Task: estimate the DFT (PBEsol) result for the (110) surface of tetragonal MoV2 (I4/mmm) (slab thickness = 10.6 Å).
Answer: work function 4.78 eV

Task: estimate the vdW-DF result for the (100) surface of tetragonal AgAs2PdSr (P4/nmm) (slab thickness = 4.4 Å).
Answer: work function 3.68 eV

Q: What does rMS-RPBEl give for a (0001) slab of Al (with a thickness of about 14 Å)?
A: The work function is 3.85 eV.

Task: estimate the DFT (r2SCAN) result for the (001) surface of tetragonal CaSr8 (I4/mmm) (slab thickness = 8.8 Å).
Answer: work function 2.55 eV